First-principles data

| Compound | Symmetry | System | Method | Remark | Result |
|---|---|---|---|---|---|
| orthorhombic HfZrO₄ | #65 | P(Hf) center, with the pure elements as reservoirs | rev-vdW-DF2 with HSE06 band edges | not checked against measurements | formation energy with Fermi level in mid gap 6.64 eV; most stable charge with Fermi level in mid gap 1 e |
| excess fluorine atom in a-Ta₄N₅ | - | in one cell, at the highest saddle of the easiest endless path, with nearby atoms Ta 2.18, Ta 2.21, N 2.29, N 2.42, N 2.43 Å away, without zero-point energy | r2SCAN meta-GGA | not checked against measurements; a most stable site has a host atom moved to another place, and a lower one may have been missed; for H in metallic glasses such barriers are mostly above the measured ones; a learned potential made the glass | activation energy of diffusion 3.52 eV |
| diamond (C) | - | F(C) center, charge -2, spin 1/2, about Cs symmetry | PBEsol on HSE06 geometries | - | net spin on all the C atoms 0.93 electrons; net spin on all the F atoms 0.07 electrons |
| clean (0001) facet of Ru | - | reaction MoO2Cl2 → MoOCl2* + O* at a full inhibitor layer of acetylacetone (enol) (bound by Hacac → C5H7O2* + ½ H2; 2.5 per nm²), 1.57 nm² cell | r²SCAN+rVV10 | the inhibitors move aside, over an unknown barrier | reacting Mo-O distance at the transition state 2.75 Å; reacting Mo-Ru distance at the transition state 2.59 Å; reacting O-Ru distance at the transition state 1.95 Å |
| aqueous [TeO2F3(OH)]²⁻ | - | octahedral, singlet | B3LYP-D4/C-PCM with no outer waters | - | O-H bond length of the most positive H 0.974 Å; zero-point energy 62.9 kJ/mol; coordination number of Te 6 |
| gaseous SiI(OMe)2 | - | name: iododimethoxosilicon | ωB97M-V without VV10//ωB97X-D3(BJ) | not checked against measurements | mean static electronic polarizability 14.7 Å³ |
| reaction AuCl(C₂H₄)(g) + e⁻ → Au(C₂H₄)(g) + Cl⁻(g) | - | - | r²SCAN-D4//ωB97X-D3(BJ) | not checked against measurements | thermochemical threshold energy at 0 K 1.01 eV |
| the gas-phase dissociative ionization e⁻ + GeCl2(OMe) → GeCl(OMe)⁺ + Cl + 2 e⁻ | - | - | r²SCAN-D4//ωB97X-D3(BJ) | not checked against measurements | thermochemical threshold energy at 0 K 11.50 eV |
| Pt2Si | I4/mmm | in tension along [110], other stresses relaxed | r2SCAN meta-GGA | - | lowest phonon frequency (over a small supercell's wavevectors without the translations, negative if imaginary, at 2.1% tensile strain) 2.29 THz |
| clean W(110) single-crystal surface | - | ordered monolayer of the amine C18H39N (R-NH2 → RNH2*, R = octadecyl), 3.54 molecules per nm², 1 per cell | rev-vdW-DF2 | this kind of calculation missed its lab check; such changes were mostly too negative | change in work function on coating -2.60 eV |
| bare TiN(100) versus amorphous SiO₂ with 4.1 OH per nm² | - | initial uptake of MoOCl4 after the inhibitor trimethoxy(propyl)silane (100 Pa; a layer with a one-molecule gap in each cell wherever it stays), precursor at 10 Pa | transition-state theory on optB88-vdW//r²SCAN+rVV10 (no better than guessing on published processes) | r2SCAN+rVV10 missed its lab check on sticking probabilities; first steps on ideal surfaces, not a film's selectivity; one patch of a glass that a learned potential made; the slab has a lower form; this approach missed its lab check on selectivity; uptake on TiN(100) may be too high | log10 of the uptake rate on TiN(100) over that on SiO2 (250 °C) 1.5; log10 of the uptake rate on TiN(100) over that on SiO2 (400 °C) 2.2; log10 of the uptake rate on TiN(100) over that on SiO2 (550 °C) 2.4 |
| wurtzite GaN | - | Ge(N) center, net spin 1 μB at charge +4 and 2 μB at charge +3, in a metastable form at charge +4 | HISS | it has rearranged away from the named sites; one charge is never the lowest (negative U); the same atoms are lower as another defect; the spin is unsure; a lower electronic state was found; one vibration describes it poorly; such values missed their lab check | Huang Rhys factor (charge +4, from the geometry of charge +3) 38; effective phonon energy (charge +4, along the +4/+3 configuration coordinate) 22 meV; Huang Rhys factor (charge +3, from the geometry of charge +4) 87; effective phonon energy (charge +3, along the +4/+3 configuration coordinate) 23 meV; emission width at 0 K (electron capture at charge +4) 0.40 eV |